Simulation summary

indium zinc oxide (amorphous, 1 In per 3 Zn), O atom (bonded to 2 In and 2 Zn; 2.70 Å from the defect) at an O vacancy holding one H (charge -1; as H on metal; the missing O was bonded to 1 In and 3 Zn; nearest metals Zn at 1.3 Å, In at 2.0 Å, Zn at 2.1 Å, Zn at 2.3 Å and Zn at 3.1 Å) by DFT (r2SCAN) (remark: such values missed their lab check; a learned potential made the glass; it may ionize in a larger cell; metals trap two of the electrons, and in HSE06 such forms are almost never as stable as charge +1; the sign means little, as η is near 1) => electric quadrupole coupling constant C_Q of the O-17 nucleus -2.64 MHz, quadrupole asymmetry parameter η 0.94
Pca2_1 Hf$_{0.5}$Zr$_{0.5}$O$_2$(111) ferroelectric capacitor with Ir(111) electrodes under short-circuit boundary conditions, 6 cation planes thick, ordered alloy, fcc Ir strained to fit the film, abrupt single-domain model, polarization counted from cubic fluorite, with 1/2 O removed and 1/2 F added for each outermost cation at its top interface, at the top electrode by PBEsol on r2SCAN+rVV10 geometries (remark: the same calculation in r2SCAN+rVV10 missed its lab check; includes any change in the interface's bonding) => ΔΦ$_B$ for electrons (P away from electrode − P toward electrode) -0.21 eV
InGaZnO$_4$ (amorphous, quench rate = 3 K/ps), In atom (neighbours O at 2.03, 2.11 and 2.18 Å; H at 1.77 Å; nearest metal In at 3.06 Å; 1.77 Å from the defect) at an O vacancy with one H 2.5 Å away (charge 0; as H on metal; the missing O was bonded to 3 In; the metals nearest to the vacant site are In at 2.1 Å, In at 2.1 Å, In at 2.2 Å, Zn at 2.9 Å and Ga at 3.5 Å) by DFT (r2SCAN) (remark: not checked against measurements; a learned potential made the glass; it may ionize in a larger cell; this method's Ga and In couplings were 30 to 70% too small in two measured radicals; the isotropic part lacks core polarization; this form is never the stable one in HSE06) => ¹¹⁵In Fermi contact hyperfine coupling 425 MHz, ¹¹⁵In hyperfine interaction along the principal axis of weakest coupling 389 MHz, principal ¹¹⁵In hyperfine coupling constant of intermediate magnitude 391 MHz, ¹¹⁵In hyperfine coupling tensor principal component (largest in magnitude) 494 MHz
amorphous In-Ga oxide (In:Ga = 1:5), O atom (bonded to 4 Ga at 1.93 to 2.17 Å), defect-free, quenched sample 8 by LAK on r2SCAN geometries (remark: such values missed their lab check; a learned potential made the glass) => electric quadrupole coupling constant C_Q of the O-17 nucleus -2.75 MHz